Calculations on AlAs (F-43m) with Se on 1.56% of the As sites (3.4×10²⁰ cm⁻³) (periodic array of neutral dopants, at the undoped r2SCAN lattice) with r2SCAN (remark: the same calculation in HSE06 missed its lab check) yield a relative SOC correction to m_opt for the undoped host with rigid bands at the same electron concentration n of 0.0 %.